DFT results

1. perovskite BaZrO3 with 1 Zr replaced by Sc and 1 O by F in a supercell of 8 formula units, lowest-energy configuration found, zero stress, space group Pm, pseudocubic axes with a ≤ b ≤ c: DFT (PBEsol) (remark: not checked against measurements; its symmetry isn't settled) a-axis lattice constant 4.162 Å, b 4.179 Å, unit-cell edge length c 4.183 Å, unit-cell volume per formula unit (V/Z) 72.75 Å³, avg. ∠M–X–M (X = anion linking MX₆ octahedra) 171.7 °
2. rock salt AlN with Be on 8.33% of the cation sites and Sn on 8.33% of the cation sites, stress-free, one quasi-random Al40Be4Sn4N48 cell: r2SCAN meta-GGA (remark: not checked against measurements) a-axis lattice constant 4.091 Å
3. zinc blende BeO with Mg on 25% of the cation sites, stress-free, one quasi-random Be36Mg12O48 cell: DFT-LDA (remark: not checked against measurements) a-axis lattice constant 3.952 Å
4. zinc blende AlN co-doped with 4.17% Mg and 4.17% Ge on the cation sites, zero external stress, random alloy modelled by one Al44Mg2Ge2N48 SQS: DFT-LDA (remark: not checked against measurements) a-axis lattice constant 4.357 Å
5. wurtzite-structure ZnO with 4.17% of its cation sites occupied by Co, zero external stress, random alloy modelled by one Zn46Co2O48 SQS: DFT-LDA (remark: not checked against measurements) a-axis lattice constant 3.186 Å, cell parameter c 5.153 Å
6. zinc blende GaN co-doped with 12.5% Zn and 12.5% Ge on the cation sites, zero external stress, random alloy modelled by one Ga36Zn6Ge6N48 SQS: r2SCAN meta-GGA (remark: not checked against measurements) a-axis lattice constant 4.502 Å
7. zinc blende ZnO doped with Ce on 2.08% of cation sites, charge-compensated by cation vacancies on 2.08% of cation sites, zero external stress, random alloy modelled by one Zn46CeO48 SQS: DFT (PBEsol) (remark: not checked against measurements) a-axis lattice constant 4.549 Å
8. LiRh3 in Imm2: r2SCAN meta-GGA cell parameter a 2.6543 Å, b 8.5778 Å, cell parameter along the c axis 4.6497 Å
9. Pca2₁ ZrO2 with 12.5% Pr on cation sites, compensated by vacancies on 3.12% of O sites, zero external stress, random alloy modelled by one Zr28Pr4O62 SQS: HSE06 hybrid DFT (remark: not checked against measurements; the polar phase is strongly distorted) a-axis lattice constant 5.269 Å, lattice parameter b 5.129 Å, cell parameter c 5.179 Å
10. wurtzite ZnO with Cd on 25% of the cation sites, (0001) film at -3% biaxial strain, one quasi-random Zn36Cd12O48 cell: r2SCAN meta-GGA (remark: not checked against measurements) a-axis lattice constant 3.230 Å, cell parameter c 5.499 Å
11. zinc blende AlN with Mg on 25% of the cation sites and V on 12.5% of the cation sites, stress-free, one quasi-random Al30Mg12V6N48 cell: r2SCAN meta-GGA (remark: not checked against measurements) a-axis lattice constant 4.462 Å
12. MgO in the rock-salt structure with Be occupying 4 of the 16 Mg sites in the cell, single special quasi-random cell, (111) film coherent with VN, P1, pseudocubic axes a ≤ b ≤ c: DFT-LDA (remark: not checked against measurements; for one orientation of the dopants; the film keeps a shear from its dopants' order) a-axis lattice constant 4.057 Å, b 4.070 Å, unit-cell edge length c 4.144 Å
13. perovskite-type BaZrO3 co-doped on the Zr sublattice with 1 Y and 1 Nb per 8 formula units, most stable configuration found, fully relaxed, P4/m symmetry, pseudocubic a ≤ b ≤ c: DFT (PBEsol) (remark: not checked against measurements) a-axis lattice constant 4.172 Å, b 4.172 Å, unit-cell edge length c 4.204 Å, unit-cell volume per formula unit (V/Z) 73.18 Å³, avg. ∠M–X–M (X = anion linking MX₆ octahedra) 171.6 °
14. zincblende Al0.67Sc0.33N containing substitutional Si (2.08 at.%, cation basis) and C (2.08 at.%, anion basis), zero external stress, random alloy modelled by one Al31Sc16SiCN47 SQS: DFT-LDA (remark: not checked against measurements) a-axis lattice constant 4.495 Å
15. zinc blende Al0.75Sc0.25N co-doped with 8.33% Zn and 8.33% Ti on the cation sites, zero external stress, random alloy modelled by one Al28Sc12Ti4Zn4N48 SQS: r2SCAN+rVV10 (remark: not checked against measurements) a-axis lattice constant 4.525 Å
16. layered hexagonal (held flat) Al0.75Sc0.25N with Zr on 6.25% of the cation sites and compensating vacancies on 2.08% of the cation sites, clamped to the wurtzite phase's (0001) plane at +3% biaxial strain, one quasi-random Al32Sc12Zr3N48 cell: r2SCAN+rVV10 (remark: not checked against measurements) a-axis lattice constant 3.374 Å, cell parameter c 4.368 Å